Simulation summary

Sc2PtZn3 (Fmmm)
functional: r2SCAN meta-GGA
unscreened plasma energy of free electrons: 4.25 eV
least unscreened plasma energy over polarisations: 3.33 eV
lowest plasmon: 7.37 eV
plasmonic quality −ε1/ε2 at 633 nm: 0.53
sunlight absorbed by an opaque piece: 38 %
daylight through a 10 nm film: 35 %